r2SCAN0 run on anglesite (PbSO4) [Pnma] (remark: of the electrons alone, at long wavelengths) finished: refractive index n = 1.81, double refraction = 0.0177; vs expt.: refractive index = 1.88 (anglesite, at 589 nm, birefringent), size of the birefringence = 0.017 (anglesite, single crystal, at 589 nm)
RPBE run on bertrandite (Be4Si2O7(OH)2) finished: bulk modulus B0 = 79 GPa; vs expt.: bulk modulus = 70 GPa (bertrandite, single crystal, isothermal, static compression)